Simulation summary

Calculations on a CdZnSeS(10-14) slab [R3m, No. 160] (terminated by Cd over S, from the bulk band edges) with DFT (r2SCAN) yield a CBM depth below vacuum of 3.84 eV. Calculations on a random solid solution of Nb3SiGa [P4/mbm, No. 127] with DFT (r2SCAN) yield an average first-neighbour Nb–Si interatomic distance of 2.66 Å, an average first-neighbour Nb–Ga interatomic distance of 2.70 Å, a mean separation between nearest-neighbor silicon atoms of 2.42 Å, an average first-neighbour Si–Ga interatomic distance of 2.44 Å and a mean separation between nearest-neighbor gallium atoms of 2.44 Å.